At the ωB97M-V//r²SCAN+rVV10 level, the reaction O-[C3H9Si]* + ZnEt2 → O-ZnEt* + [C3H9Si]Et (ZnEt2 = diethylzinc) at a full inhibitor layer of (dimethylamino)trimethylsilane (bound by SiMe3(NMe2) + H* → SiC3H9* + C2H7N; 2.8 per nm²), less one molecule per cell, on a-SiO2 (4.1 OH/nm²) (1.45 nm² cell) (remark: not checked against measurements; one patch of a glass that a learned potential made; the slab has a lower form) shows a transition-state energy relative to the separated reactants of 1.40 eV, a transition-state energy relative to the adsorbed state of 2.24 eV, a ΔE_r for forming the adsorbed products from the non-interacting reactants of -0.54 eV and a reaction energy from the separated reactants to the separated products of 0.10 eV.
At the r²SCAN+rVV10 level, the reaction O-H* + MoO2Cl2 → O-MoO2Cl* + HCl at a full inhibitor layer of hexanethiol (bound by HexSH + OH* → C6H13S* + H2O; 4.5 per nm²) on amorphous Al2O3 with 7.2 OH per nm² (1.11 nm² cell) (remark: not checked against measurements; one patch of a glass that a learned potential made; the slab has a lower form) shows a transition-state energy relative to the separated reactants of 1.01 eV, a transition-state energy relative to the adsorbed state of 1.54 eV, a ΔE_r for forming the adsorbed products from the non-interacting reactants of 0.52 eV and a reaction energy from the separated reactants to the separated products of 0.38 eV.
According to rev-vdW-DF2//r²SCAN+rVV10, the reaction HfCl4 → HfCl3* + Cl* at a full inhibitor layer of acetic acid (bound by AcOH → C2H3O2* + ½ H2; 7.6 per nm²) on bare Ru(0001) (1.57 nm² cell) (remark: not checked against measurements; the inhibitors move aside, over an unknown barrier) has a transition-state energy relative to the separated reactants of 1.67 eV, a transition-state energy relative to the adsorbed state of 1.98 eV, a shift of the transition-state energy by the inhibitor, inhibited less uninhibited surface, each at its best site of 4.00 eV and a ΔE_r for forming the adsorbed products from the non-interacting reactants of 1.13 eV.
According to rev-vdW-DF2//r²SCAN+rVV10, the reaction Ru(EtCp)2 → C14H17Ru* + H* (by C-H scission, on the surface's metal atoms; Ru(EtCp)2 = bis(ethylcyclopentadienyl)ruthenium) at a full inhibitor layer of hexafluoroacetylacetone (enol) (bound by Hhfac → C5HO2F6* + ½ H2; 2.8 per nm²) on pristine TiN(100) (1.78 nm² cell) (remark: not checked against measurements; from a constrained structure, not a true saddle; its electronic state is in doubt) has a transition-state energy relative to the separated reactants of 3.11 eV, a transition-state energy relative to the adsorbed state of 3.63 eV and a shift of the transition-state energy by the inhibitor, inhibited less uninhibited surface, each at its best site of 2.63 eV.
According to rev-vdW-DF2//r²SCAN+rVV10, the reaction HfCp(NMe2)3 → C11H22HfN3* + H* (by C-H scission; HfCp(NMe2)3 = (cyclopentadienyl)tris(dimethylamido)hafnium) at a full inhibitor layer of isopropanol (bound by iPrOH → C3H7O* + ½ H2; 4.0 per nm²), less one molecule per cell, on bare W(110) slab (1.48 nm² cell) (remark: not checked against measurements; an unconfirmed saddle) has a transition-state energy relative to the separated reactants of 0.51 eV, a transition-state energy relative to the adsorbed state of 1.13 eV and a shift of the transition-state energy by the inhibitor, inhibited less uninhibited surface, each at its best site of 3.18 eV.
At the rev-vdW-DF2//r²SCAN+rVV10 level, the reaction N-H* + HfCpCl3 → N-Hf(C5H5)Cl2* + HCl (HfCpCl3 = trichloro(cyclopentadienyl)hafnium) at a full inhibitor layer of acetylacetone (enol) (bound by Hacac + NH2* → C5H7O2* + NH3; 3.4 per nm²) on amorphous Si3N4, surface groups: 4.3 NH2/nm² + 4.3 NH/nm² (1.16 nm² cell) (remark: not checked against measurements; from a constrained structure, not a true saddle; its edge-sharing tetrahedra may be unusually reactive; one patch of a glass that a learned potential made; the slab has a lower form) shows a transition-state energy relative to the separated reactants of 5.10 eV, a transition-state energy relative to the adsorbed state of 6.10 eV and a shift of the transition-state energy by the inhibitor, inhibited less uninhibited surface, each at its best site of 5.60 eV.
At the rev-vdW-DF2//r²SCAN+rVV10 level, the reaction O-H* + HfCp2Cl2 → O-Hf(C5H5)2Cl* + HCl (HfCp2Cl2 = dichlorobis(cyclopentadienyl)hafnium) at a full inhibitor layer of (dimethylamino)trimethylsilane (bound by SiMe3(NMe2) + H* → SiC3H9* + C2H7N; 2.5 per nm²) on a-HfO2 (6.7 OH/nm²) (1.19 nm² cell) (remark: not checked against measurements; one patch of a glass that a learned potential made) shows a transition-state energy relative to the separated reactants of 1.29 eV, a transition-state energy relative to the adsorbed state of 1.96 eV, a shift of the transition-state energy by the inhibitor, inhibited less uninhibited surface, each at its best site of 1.64 eV and a reaction energy from the separated reactants to the separated products of 1.81 eV.
At the rev-vdW-DF2//r²SCAN+rVV10 level, the reaction [C4H12NSi]H* + Hf(NMe2)4 → [C4H12NSi]Hf(NMe2)3* + HNMe2 (Hf(NMe2)4 = tetrakis(dimethylamido)hafnium) at a full inhibitor layer of bis(dimethylamino)dimethylsilane (bound by SiMe2(NMe2)2 + 2 H* → SiC4H13N* + C2H7N; 2.0 per nm²) on amorphous WO3 with 4.1 OH per nm² (a model of tungsten's native oxide) (1.46 nm² cell) (remark: not checked against measurements; a structure isn't fully relaxed; from a constrained structure, not a true saddle; one patch of a glass that a learned potential made; other bonds change too; the reference layer relaxed to a lower form) shows a transition-state energy relative to the separated reactants of 0.69 eV.
According to optB88-vdW//r²SCAN+rVV10, the reaction Hf(NMe2)4 → Hf(NMe2)3* + NMe2* (Hf(NMe2)4 = tetrakis(dimethylamido)hafnium) at a full inhibitor layer of hexafluoroacetylacetone (enol) (bound by Hhfac → C5HO2F6* + ½ H2; 2.7 per nm²), less one molecule per cell, on bare Cu(111) slab (1.48 nm² cell) (remark: not checked against measurements; the inhibitors move aside, over an unknown barrier) has a transition-state energy relative to the separated reactants of 0.49 eV, a transition-state energy relative to the adsorbed state of 1.80 eV and a ΔE_r for forming the adsorbed products from the non-interacting reactants of 0.22 eV.
According to rev-vdW-DF2 on r²SCAN+rVV10 geometries, the reaction Si-Si + HF → Si-F + H-Si of one molecule with one Si-Si bond in hydrogenated amorphous Si network (H12Si108) in which 10% of the atoms are H (at one 2.36 Å bond picked as typical, with the attacked Si bonded to 4 Si, and the leaving Si to 4 Si at angles of 88°, 102° and 111° to the bond) (remark: barely checked against measurements; a learned potential made the glass; some cells of the glass have a lower form; probably about 0.2 eV too low, to judge by coupled cluster on molecules; the highest of 2 saddles) has an E_TS (vs. free gas + empty glass) of 1.45 eV.
At the r²SCAN+rVV10 level, the reaction Si-H + NH3 → Si-NH2 + H2 of one molecule with one Si-H bond in hydrogenated a-SiCN containing 21 atom % H (Si46N32C26H28 supercell) (lowest found in a search over such bonds) (remark: barely checked against measurements; the glass is a bond-switching model; this glass's gap and easiest reactions may be those of defects; probably about 0.2 eV too low, to judge by coupled cluster on molecules) shows an E_TS (vs. free gas + empty glass) of 0.50 eV.
According to r²SCAN+rVV10, the reaction Si-N + HCl → Si-Cl + H-N of one molecule with one Si-N bond in hydrogenated a-SiCN containing 39 atom % H (Si36N22C28H54 supercell) (at one 1.79 Å bond picked for a low product and as typical, with the attacked Si bonded to 4 N, and the leaving N to 3 Si at angles of 112° and 127° to the bond) (remark: barely checked against measurements; the glass is a bond-switching model; probably about 0.2 eV too low, to judge by coupled cluster on molecules; the highest of 3 saddles; a higher saddle may lie on the way) has an E_TS (vs. free gas + empty glass) of 0.44 eV and an activation energy E_a from the lowest-energy pre-reaction state at the bond of 0.80 eV.
At the optB88-vdW//r²SCAN+rVV10 level, the reaction MoO2Cl2 → MoO2Cl* + Cl* on hydroxylated monoclinic ZrO2(-111), with 4.5 bridging OH per nm² (1.33 nm² cell) (remark: r2SCAN+rVV10 missed its lab check on barriers; other bonds change too) shows a transition-state energy relative to the separated reactants of -1.88 eV.
According to r²SCAN+rVV10, the reaction Ru(PhEt)(Et-chd) → C16H21Ru* + H* (by C-H scission; Ru(PhEt)(Et-chd) = (1-ethyl-1,4-cyclohexadiene)(ethylbenzene)ruthenium) on bare Mo(110) slab (1.12 nm² cell) (remark: this method missed its lab check on barriers; crowded by its periodic images) has a transition-state energy relative to the separated reactants of -4.14 eV.
According to HSE06-D3(BJ)//r²SCAN+rVV10, the reaction O-[C6H11]* + Ru(EtCp)2 → O-Ru(EtCp)* + [C6H11]EtCp (Ru(EtCp)2 = bis(ethylcyclopentadienyl)ruthenium) at a full inhibitor layer of 3-hexyne (bound by hexyne + H* → C6H11*; 2.7 per nm²) on a-TiO2 (4.1 OH/nm²) (1.46 nm² cell) (remark: not checked against measurements; a higher saddle may lie on the way; an unconfirmed saddle; one patch of a glass that a learned potential made) has a transition-state energy relative to the separated reactants of 2.73 eV and a transition-state energy relative to the adsorbed state of 3.43 eV.
According to r²SCAN+rVV10, the reaction SiMe3(NMe2) → C5H14NSi* + H* (by C-H scission; SiMe3(NMe2) = (dimethylamino)trimethylsilane) on bare WC(0001), ending in W (0.88 nm² cell) (remark: this method missed its lab check on barriers) has a transition-state energy relative to the separated reactants of -0.98 eV.
According to optB88-vdW//r²SCAN+rVV10, the reaction HfCp(NMe2)3 → Hf(NMe2)3* + C5H5* (HfCp(NMe2)3 = (cyclopentadienyl)tris(dimethylamido)hafnium) on bare C54-TiSi2(001) (1.57 nm² cell) (remark: r2SCAN+rVV10 missed its lab check on barriers; a higher saddle may lie on the way; the slab has a lower form) has a transition-state energy relative to the separated reactants of -1.76 eV.
According to PBE0-D3(BJ) on r²SCAN+rVV10 geometries, the reaction Ge-S + H2O → Ge-OH + H-S of one molecule with one Ge-S bond in a-GeS2 (at one 2.23 Å bond picked as typical, with the attacked Ge bonded to 4 S, and the leaving S to 2 Ge at an angle of 109° to the bond) (remark: barely checked against measurements; a learned potential made the glass; probably about 0.2 eV too low, to judge by coupled cluster on molecules) has an E_TS (vs. free gas + empty glass) of 0.88 eV.
According to rev-vdW-DF2 on r²SCAN+rVV10 geometries, the reaction Si-O + HBr → Si-Br + H-O of one molecule with one Si-O bond in amorphous organosilica (SiCOH) with a quarter of its siloxane linkages replaced by Si-CH2-Si (represented by Si32C16O48H32) (at one 1.62 Å bond picked as typical, with the attacked Si bonded to 4 O, and the leaving O to 2 Si at an angle of 144° to the bond) (remark: barely checked against measurements; the glass is a bond-switching model; probably about 0.2 eV too low, to judge by coupled cluster on molecules; the attacked bond doesn't fully break) has an E_TS (vs. free gas + empty glass) of 1.51 eV and an activation energy E_a from the lowest-energy pre-reaction state at the bond of 1.20 eV.
According to r²SCAN+rVV10, the reaction Si-O + NH3 → Si-NH2 + H-O of one molecule with one Si-O bond in amorphous SiOₓ with x = 1.75 (modelled as Si40O70) (at one 1.63 Å bond picked for a low transition state, with the attacked Si bonded to 4 O, and the leaving O to 2 Si at an angle of 137° to the bond) (remark: barely checked against measurements; the glass is a bond-switching model; probably about 0.2 eV too low, to judge by coupled cluster on molecules) has an E_TS (vs. free gas + empty glass) of 0.40 eV and an activation energy E_a from the lowest-energy pre-reaction state at the bond of 1.01 eV.
At the r²SCAN on r²SCAN+rVV10 geometries level, the reaction Si-CH3 + HF → Si-F + CH4 of one molecule with one Si-CH3 bond in methyl-terminated OSG (SiCOH) with Me/Si = 1.0 (Si22C22O33H66 cell) (lowest found in a search over such bonds) (remark: barely checked against measurements; the glass is a bond-switching model; probably about 0.2 eV too low, to judge by coupled cluster on molecules) shows an E_TS (vs. free gas + empty glass) of 1.35 eV.
According to HSE06-D3(BJ)//r²SCAN+rVV10, the reaction HfCl4 → HfCl3* + Cl* at a full inhibitor layer of butanethiol (bound by BuSH + OH* → C4H9S* + H2O; 5.7 per nm²), less one molecule per cell, on wurtzite CoO(0001) with 5.7 bridging OH per nm² (a model of cobalt's native oxide) (1.40 nm² cell) (remark: not checked against measurements; from a constrained structure, not a true saddle; the top may be a constrained point on the way into the layer) has a transition-state energy relative to the separated reactants of 0.42 eV and a shift of the transition-state energy by the inhibitor, inhibited less uninhibited surface, each at its best site of 3.39 eV.
According to r²SCAN+rVV10, the reaction Si-O + NH3 → Si-NH2 + H-O of one molecule with one Si-O bond in amorphous Si2N2O (lowest found in a search over such bonds) (remark: barely checked against measurements; a learned potential made the glass; probably about 0.2 eV too low, to judge by coupled cluster on molecules; the attacked bond doesn't fully break) has an E_TS (vs. free gas + empty glass) of 0.25 eV.
According to r²SCAN+rVV10, the reaction O-H* + HfCl4 → O-HfCl3* + HCl at a full inhibitor layer of aniline (bound by aniline + OH* → C6H6N* + H2O; 4.2 per nm²) on OH-covered Cu2O(100) (5.6 bridging OH per nm²), a model for native Cu oxide (1.43 nm² cell) (remark: not checked against measurements) has a transition-state energy relative to the separated reactants of 1.31 eV, a transition-state energy relative to the adsorbed state of 1.82 eV, a shift of the transition-state energy by the inhibitor, inhibited less uninhibited surface, each at its best site of 2.24 eV, a ΔE_r for forming the adsorbed products from the non-interacting reactants of 1.16 eV and a reaction energy from the separated reactants to the separated products of 0.87 eV.